Computed values

2H-MoS2 (space group P63/mmc), vacancy of S next to a vacancy of S, 2H polytype, at the measured lattice, charge 0
functional: r2SCAN meta-GGA
remark: such values missed their lab check, which had only other elements
initial-state Mo 3d binding-energy shift from the perfect crystal (one atom 1.6 Å from the defect's centre): -0.03 eV
initial-state Mo 3d binding-energy shift from the perfect crystal (mean over 2 atoms 1.7 Å from the defect's centre): -0.03 eV
initial-state S 2p binding-energy shift from the perfect crystal (mean over 12 atoms 3.4 Å from the defect's centre): 0.10 eV
initial-state S 2p binding-energy shift from the perfect crystal (one atom 5.0 Å from the defect's centre): -0.01 eV